Within LDA, O'3-NaNiO2 (space group C2/m) (-3.6% biaxial strain in the (001) plane) is found to have a net magnetization of 0.25 μB/atom.
Within SevenNet-l3i5+D3(BJ) (machine-learned potential), NaMg2Ta3O10 (space group P4/mmm, no. 123) is found to have a softest optical mode frequency at q = 0 (negative if unstable) of -162.4 cm^-1.